isolated Cr⁰–As⁰ atom pair, pair energy minus the sum of the isolated-atom energies, lowest state found | scalar-relativistic ωB97M-V (remark: not checked against measurements) | interaction energy (0.25 Å apart) 8426.2 eV | interaction energy (0.3 Å apart) 5483.8 eV | interaction energy (0.35 Å apart) 3783.0 eV | interaction energy (0.4 Å apart) 2608.6 eV | interaction energy (0.45 Å apart) 1807.0 eV | interaction energy (0.5 Å apart) 1287.9 eV
a-In–Ga–Zn–O with cation ratio In:Ga:Zn = 3:1:2, O atom (bonded to 4 In; 2.70 Å from the defect) at interstitial H (charge -1; as a hydroxyl; nearest metals In at 2.3 Å, In at 2.4 Å, In at 2.4 Å, In at 2.8 Å and In at 2.9 Å) | LAK on r2SCAN geometries (remark: such values missed their lab check; a learned potential made the glass; it may ionize in a larger cell; metals trap two of the electrons, and in HSE06 such forms are almost never as stable as charge +1) | quadrupole coupling C_Q of ¹⁷O -1.18 MHz
CHCCC(ads) → CCCC(ads) + H(ads) on the Ru(10-15) surface | harmonic transition-state theory on r2SCAN+rVV10//rev-vdW-DF2 (remark: the same calculation in rev-vdW-DF2 missed its lab check on barriers) | log10 of the forward rate constant in s⁻¹ (200 °C) 7.4 | log10 of the forward rate constant in s⁻¹ (300 °C) 8.3 | log10 of the forward rate constant in s⁻¹ (400 °C) 9.0 | log10 of the backward rate constant in s⁻¹ (300 °C, per site at unit coverages) 5.7
reaction CH2CHCH2(a) → CH2CCH2(a) + H(a) on RhSi(011) in the MnP structure with Si termination (axes b < a < c) | rev-vdW-DF2 (remark: not checked against measurements) | reaction energy (each species adsorbed separately) 0.42 eV
a-Si3N4 with 4.3 NH2/nm² and 4.3 NH/nm², reaction C2H3O2* + H* → CH4 + CO2* at a full inhibitor layer of acetic acid (bound by AcOH + NH2* → C2H3O2* + NH3; 4.3 per nm²), 1.16 nm² surface unit cell | transition-state theory on r2SCAN+rVV10 (remark: this method missed its lab check on layers' densities and losses; its edge-sharing tetrahedra may be unusually reactive; one patch of a glass that a learned potential made; the slab has a lower form; with estimated vibrations) | log10 of the prefactor of the forward reaction in s⁻¹ (250 °C) 13.2 | log10 of the rate constant of the forward reaction in s⁻¹ (250 °C) -22.2
amorphous HfO2 with 6.7 OH/nm², reaction ethanedithiol → C2H5S2* + H* (by S-H scission; ethanedithiol = 1,2-ethanedithiol), 1.19 nm² surface unit cell | HSE06-D3(BJ)//r2SCAN+rVV10 (remark: not checked against measurements; one patch of a glass that a learned potential made) | reaction energy (from the separated reactants to the adsorbed products) -1.09 eV
gas-phase reaction HCl + cyclo[OSiH2OSiH2OSiH2OSiH2] → HOSiH2OSiH2OSiH2OSiH2Cl, second reactant: a molecular model of a siloxane ring of four Si; surface modeled: silica | ωB97M-V//ωB97X-D3(BJ) (remark: not checked against measurements; part of the path wasn't followed, so the barrier may be higher) | activation enthalpy at 298 K (from separated reactants, singlet path) 78.4 kJ/mol
amorphous InGaZnO4 (cooled at 3 K/ps), O atom (bonded to 1 In, 1 Ga and 1 Zn; 3.46 Å from the defect) at interstitial H (charge +1; as a hydroxyl; nearest metals Zn at 2.3 Å, In at 2.7 Å, In at 2.7 Å, In at 2.8 Å and Zn at 3.0 Å) | r2SCAN (remark: such values missed their lab check; a learned potential made the glass) | quadrupole coupling C_Q of ¹⁷O 4.41 MHz | field-gradient asymmetry η 0.48
NiSi (space group Pnma), (011) surface, outer planes as cut: Ni2/Ni2/Si2/Si2 at depths of 0.0/0.4/1.1/2.1 Å, axes: 5.2 × 3.4 × 5.6 Å | RPBE//rev-vdW-DF2 (remark: not checked against measurements) | work function 4.4 eV; vs measured: NiSi (Pnma): work function = 4.82 eV
Ta (space group Im-3m), sheared along [001] on (110), cell otherwise free to relax | r2SCAN (remark: past the first instability in r2SCAN) | volume change (at 17.5% shear strain) 1.0 % | volume change (at 21% shear strain) 1.5 % | volume change (at 24.5% shear strain) 2.1 % | volume change (at 28% shear strain) 2.8 % | volume change (at 31.5% shear strain) 3.9 % | volume change (at 35% shear strain) 4.6 %
gas-phase ion-pair formation e⁻ + AlH2(NEtMe) → AlH2⁻ + NEtMe⁺ (rearranged) + e⁻ | PBE0-D3(BJ)//ωB97X-D3(BJ) (remark: not checked against measurements) | thermochemical threshold energy at 0 K 8.09 eV
rutile-type TiO2 with 4 Si substituted for Ti per 8 formula units, one quasirandom arrangement, vanishing stress tensor, sp. gr. Cm, ideal rutile crystal axes labeled so that a ≤ b | PBEsol (remark: the same calculation in PBEsol on the r2SCAN+rVV10 structure missed its lab check) | optical permittivity along a 5.27 | optical permittivity along b 5.27 | optical permittivity along c 6.18
Al(CH3CH(CH2)CH3)2(CH3) adsorbed on Al-terminated Al3Ti(110) | rev-vdW-DF2 (remark: this method missed its lab check on binding energies; some starts fell apart, so it may be short-lived) | harmonic free energy of adsorption at 10 Pa (200 °C) 0.47 eV | harmonic free energy of adsorption at 10 Pa (300 °C) 0.78 eV | harmonic free energy of adsorption at 10 Pa (400 °C) 1.08 eV
ligand-exchange channel of the gas-phase ZrF4 + SiH3N(CH3)2 reaction leading to Zr(N(CH3)2)F3 + SiH3F | ωB97M-V//ωB97X-D3(BJ) (remark: not checked against measurements) | reaction enthalpy at 298 K 24.3 kJ/mol | Gibbs energy of reaction at 100 °C and 1 bar 22.3 kJ/mol | Gibbs energy of reaction at 200 °C and 1 bar 22.5 kJ/mol | Gibbs energy of reaction at 300 °C and 1 bar 22.7 kJ/mol | Gibbs energy of reaction at 400 °C and 1 bar 23.1 kJ/mol
a free-standing (001) film of 4 cation layers cut from non-polar orthorhombic (Pbcn) Hf0.5Zr0.5O2, indexed on a 5.0 × 5.7 × 5.2 Å cell, Hf and Zr in alternate planes, bare | r2SCAN+rVV10 (remark: not checked against measurements) | mean cation Bader charge in cation layer 1 (counted from the surface, mean of both faces) 2.60 e | mean cation Bader charge in cation layer 2 (counted from the surface, mean of both faces) 2.67 e
isolated Cu⁰–Lu⁰ atom pair, b = 0 trajectory on the lowest electronic state found, as a function of relative translational energy | scalar-relativistic ωB97M-V (remark: not checked against measurements) | distance of closest approach (at 1 eV) 1.897 Å | distance of closest approach (at 3 eV) 1.776 Å | distance of closest approach (at 10 eV) 1.553 Å | distance of closest approach (at 30 eV) 1.321 Å | distance of closest approach (at 100 eV) 1.069 Å | distance of closest approach (at 300 eV) 0.852 Å
unpassivated clean GaN(11-20) surface, reaction NH3(g) → NH2* + H* (dissociative adsorption; NH2 goes to the Ga atom and H to the N atom) at two bonded surface atoms (bare Ga and bare N), surface cell area 1.14 nm² | HSE06-D3(BJ)//r2SCAN+rVV10 (remark: r2SCAN+rVV10 missed its lab check on barriers) | activation barrier (from the adsorbed state) 1.39 eV | transition-state energy (relative to the separated reactants) -0.36 eV | reverse barrier 1.03 eV
hexagonal BN, point defect V_N, at the measured lattice, charge 0, spin 1/2, about Cs symmetry, nucleus: N with 3 B at 1.44 to 1.45 Å, 4.38 Å from the atom with the most spin, mean of 2 alike | HSE06 | isotropic ¹⁴N hyperfine coupling a 1.58 MHz | axial ¹⁴N hyperfine coupling b (A∥ = a + 2b) 0.43 MHz | quadrupole coupling eQVzz/h of ¹⁴N -0.09 MHz | net spin on the atom (in its Voronoi cell) 0.009 electrons | net s spin on the atom (in its PAW sphere) 0.001 electrons | net p spin on the atom (in its PAW sphere) 0.004 electrons
clean W(110), reaction Hf(NMe2)4 → C8H23HfN4* + H* (by C-H scission; Hf(NMe2)4 = tetrakis(dimethylamido)hafnium) at a full inhibitor layer of 2,2,6,6-tetramethyl-3,5-heptanedione (enol) (bound by Hthd → C11H19O2* + ½ H2; 1.3 per nm²), in-plane cell area 1.48 nm², pressure of the gas 10 Pa | transition-state theory on rev-vdW-DF2//r2SCAN+rVV10 (remark: not checked against measurements; other bonds change too; with estimated vibrations) | log10 of the reverse rate constant in s⁻¹ (250 °C) 5.2
gas-phase ion-pair formation e⁻ + Mo(EtCp)(CO)(NO) → Mo(EtCp)(CO)⁺ + NO⁻ + e⁻ | r2SCAN-D4//ωB97X-D3(BJ) (remark: not checked against measurements) | thermochemical threshold energy at 0 K 9.70 eV
clean Cu(111), tricarbonyl(trimethylenemethane)ruthenium adsorbed on a full inhibitor layer of pyridine (bound by pyridine → C5H4N* + ½ H2; 4.7 per nm²), in-plane cell area 1.48 nm², pressure of the gas 10 Pa | transition-state theory on r2SCAN+rVV10 (remark: not checked against measurements; with estimated vibrations) | log10 of the equilibrium fractional coverage by the intact molecule, ignoring reactions (250 °C) -9.6
isolated Cl⁰–Ti⁰ atom pair, unrestricted formalism, lowest electronic state obtained | scalar-relativistic r2SCAN (remark: spin-contaminated, so the true ground state's may differ) | net number of unpaired spins (0.45 Å apart) 1 | net number of unpaired spins (0.7 Å apart) 1
bare Si(100), with buckled dimers (p(2×2)), surface Si atom (bonded to 3 Si, and to Co of the adsorbate; 0.2 Å below the adsorbate-free surface's top heavy atom) beside intact adsorbed CoCp(CO)2, coverage 0.85 per nm² | PBEsol ΔSCF on r2SCAN+rVV10 geometries (remark: its lab check passed, but had no case like this; partly dissociated, with a bond stretched by over 18%) | core-level Si 2p3/2 binding energy (from the vacuum level of the adsorbate-free surface, calibrated to one measured line) 104.07 eV | core-level Si 2p3/2 binding-energy shift (relative to the substrate's own line) -0.27 eV
Al (space group Fm-3m), (111) cleavage through a layer of interstitial H, 1 H per 4 primitive in-plane unit cells (planar density 3.63 × 10¹⁴ cm⁻²), electrically neutral cell, fracture plane between layers initially 2.30 Å apart | PBEsol on rescaled r2SCAN geometries (remark: not checked against measurements) | relaxed work of separation (both faces together) 1.653 J/m²
gallium-doped Al0.67Sc0.33N, hexagonal BN-like polymorph with planarity enforced, 8.33% cation-site doping, lattice-matched in plane to wurtzite (0001), biaxially strained by +2%, one SQS supercell (Al28Sc16Ga4N48) | r2SCAN (remark: not checked against measurements) | energy relative to the wurtzite film 141.0 meV per formula unit
YAu2 (space group I4/mmm), r2SCAN-relaxed structure | LAK + Boltzmann transport with a constant mean free path (remark: the same calculation in r2SCAN missed its lab check; the mean Hall coefficient's sign depends on the scattering that is assumed) | ordinary weak-field Hall coefficient at 295 K (negative if electron-like) (field along a) -1.53 ×10⁻¹⁰ m³/C | ordinary weak-field Hall coefficient at 295 K (negative if electron-like) (field along c) 1.92 ×10⁻¹⁰ m³/C | ordinary weak-field Hall coefficient at 295 K (negative if electron-like) (averaged over directions) -0.378 ×10⁻¹⁰ m³/C
amorphous indium gallium oxide (1:2 In:Ga) with one O replaced by F, on a threefold-coordinated O site with Ga (1.81, 1.86 Å) and In (2.06 Å) neighbors in the pristine host | HSE06 (relaxed in HSE06) (remark: a learned potential made the glass; not checked against measurements; one site in one model) | reaction energy of filling the O vacancy (negative if favourable) (from ½F2, charge 0 when empty and +1 when filled, Fermi level at the conduction band minimum) -3.63 eV | reaction energy of filling the O vacancy (negative if favourable) (from ½F2, charge +2 when empty and +1 when filled, Fermi level at the conduction band minimum) -4.74 eV
wurtzite CoO(0001) with 5.7 bridging OH per nm² (a model of cobalt's native oxide), reaction HfCl4 → HfCl3* + Cl* at a full inhibitor layer of butanethiol (bound by BuSH + OH* → C4H9S* + H2O; 5.7 per nm²), less one molecule per cell,, 1.40 nm² cell, gas at 10 Pa | transition-state theory on optB88-vdW//r2SCAN+rVV10 (remark: not checked against measurements; from a constrained structure, not a true saddle; the top may be a constrained point on the way into the layer; this method nearly closes the oxide's gap; with estimated vibrations) | log10 of the rate constant of the reaction from the adsorbed state in s⁻¹ (250 °C) -0.1
Al2O3, Al PKA, corundum phase, 190 atoms, 0 K, recoil atom 6-fold coordinated by O, initial velocity at ≈3° to one of its bonds (toward the partner atom), 3° to the vector toward a coordinating atom and 115° to the c direction, along a line passing 0.1 Å from the O atom 1.9 Å in front | r2SCAN molecular dynamics (remark: this method missed its lab check in oxides; from the kinematics of one head-on collision with a free atom) | minimum Xe ion energy to give the threshold recoil (for any lasting damage) 66.1 eV | minimum electron energy to give the threshold recoil (for any lasting damage) 344 keV
a-In–Ga–Zn–O with cation ratio In:Ga:Zn = 1:3:2, Ga atom (with a share of the trapped electrons; neighbours O at 1.88, 1.89 and 1.95 Å; nearest metal Ga at 2.57 Å; 1.76 Å from the defect) at an O vacancy (charge 0; the missing O was bonded to 2 Ga and 1 Zn; nearest metals Ga at 1.5 Å, Ga at 1.8 Å, Zn at 2.7 Å, Ga at 3.4 Å and Zn at 3.5 Å) | LAK on r2SCAN geometries (remark: such values missed their lab check; a learned potential made the glass) | quadrupole coupling C_Q of ⁷¹Ga -22.0 MHz | field-gradient asymmetry η 0.70
gas-phase dissociative electron attachment e⁻ + InH2(tBu) → InH(tBu)⁻ + H | PBE0-D3(BJ)//ωB97X-D3(BJ) (remark: not checked against measurements) | thermochemical threshold energy at 0 K 1.48 eV
CoSi2 (space group Fm-3m), randomly distributed O interstitials, concentration of 12.1 per 100 host sites | PBEsol | root-mean-square displacement of the atoms from their lattice sites 0.28 Å | largest principal strain against the perfect crystal at equal volume (in any cell, uncertain by up to 2 points) 1.3 % | mean number of Si neighbors of an interstitial 2 | mean number of Co neighbors of an interstitial 1.3